Computed values

According to r²SCAN, Al on Si's site next to As on Si's site in 4H-SiC (space group P63mc) (in its lowest form at each charge) (remark: not checked against measurements) has a V_rel (q = 0) of 5.5 Å3, a rate of change of formation energy with (001) in-plane biaxial tensile strain at charge 0 of -143 meV/%, a minimum ∂E_form/∂ε over orientations, uniaxial tension along [100] with lateral relaxation, charge state 0 of -59 meV/% and a strain derivative of the defect formation energy for uniaxial stress along [100] (tensile strain positive), charge state 0, maximum over defect orientations of -56 meV/%.